Computed values

compound, symmetry, system, functional, shortest interatomic distance to Ar at the core in charge state 0 [Å], Löwdin charge on Ar at the dislocation core in charge state 0 [e], "distance of the lowest-energy site from the dislocation core centre, charge state 0 [Å]", "Voronoi excess volume, before segregation, of its most favourable core site at charge 0 [%]"
Si, Fd-3m, "interstitial Ar at the perfect 60° dislocation, Burgers vector 1/2⟨110⟩, line along ⟨110⟩, glide plane (111), core structure: glide set, with a 5/7 ring and its core atoms paired along the line, one defect per 15.4 Å of line", r2SCAN, 3.01, 0.12, 0.3, 4.3